Simulation summary

PBEsol gives Ru3Co4Ni (space group Amm2) (on the lattice of Fe3Co4Ni) a density of states N(E) averaged over approximately EF ± 0.2 eV of 1.293 states/eV per atom, a near-EF spin polarization of -3.93 % and a maximum site-projected spin moment of 1.129 μB.
MACE-MPA-0+D3(BJ) (machine-learned potential) predicts that GeSi₂O₆ (space group C2) has a ΔEf of -2.60 eV per atom.